{"formula": "La5CoAu2", "sg": "No. 55", "case": "(100) slab, 9.0 Å film", "xc": "r²SCAN", "γ_surf [J/m^2]": 0.68}
{"formula": "PdNiAu2Sn6", "sg": "P21/c", "case": "(010) surface, 12.8 Å film", "xc": "r²SCAN", "γ_surf [J/m^2]": 0.62}
{"formula": "BeCd2SeTe2", "sg": "Imm2", "case": "(010) surface, 6.4 Å film", "xc": "HSE06", "γ_surf [J/m^2]": 0.32}
{"formula": "MgAgCl3", "sg": "No. 148", "case": "(11-20) slab, 6.5 Å film", "xc": "PBEsol", "γ_surf [J/m^2]": 0.21}
{"formula": "Y3Sc2InN6", "sg": "No. 65", "case": "(010) slab, 21.3 Å film", "xc": "vdW-DF-cx", "remark": "doubtful: it includes the strain energy of another functional's geometry", "γ_surf [J/m^2]": 1.32}
{"formula": "HfNb5C4", "sg": "No. 12", "case": "(100) slab, 6.6 Å film", "xc": "PBEsol", "γ_surf [J/m^2]": 2.41}
{"formula": "TaNb3As2P2", "sg": "No. 8", "case": "(010) slab, 6.8 Å film", "xc": "PET-OMat-S (machine-learned potential)", "γ_surf [J/m^2]": 2.33}
{"formula": "AcOH", "sg": "No. 216", "case": "(110) slab, 10.3 Å film", "xc": "HSE06", "γ_surf [J/m^2]": 0.69}
{"formula": "Au3In3Sb", "sg": "No. 148", "case": "(10-11) slab, 13.2 Å film", "xc": "r²SCAN+D3(BJ)-ATM", "remark": "doubtful: it includes the strain energy of another functional's geometry", "γ_surf [J/m^2]": 0.65}
{"formula": "ScGe3", "sg": "No. 63", "case": "(001) slab, 5.7 Å film", "xc": "HSE06", "remark": "doubtful: it includes the strain energy of another functional's geometry", "γ_surf [J/m^2]": 1.17}
{"formula": "AgGa2AsSe2", "sg": "I-4m2", "case": "(100) surface, 8.0 Å film", "xc": "r²SCAN+D4", "γ_surf [J/m^2]": 0.59}
{"formula": "Ni5Cu", "sg": "P4/mmm", "case": "(101) surface, 7.2 Å film", "xc": "HSE06", "remark": "doubtful: it includes the strain energy of another functional's geometry", "γ_surf [J/m^2]": 1.32}
{"formula": "Cd2HgSeTe2", "sg": "No. 36", "case": "(010) slab, 11.7 Å film", "xc": "r²SCAN+SOC", "remark": "doubtful: it includes the strain energy of another functional's geometry", "γ_surf [J/m^2]": 0.20}
{"formula": "LaYAl2", "sg": "No. 123", "case": "(110) slab, 15.5 Å film", "xc": "PBEsol", "γ_surf [J/m^2]": 1.08}
{"formula": "Pd2Ni3GeSi3", "sg": "No. 38", "case": "(010) slab, 16.1 Å film", "xc": "vdW-DF3-opt2", "remark": "doubtful: it includes the strain energy of another functional's geometry", "γ_surf [J/m^2]": 1.79}
{"formula": "Ag2AuIn", "sg": "No. 156", "case": "(11-20) slab, 9.0 Å film", "xc": "r²SCAN", "γ_surf [J/m^2]": 0.62}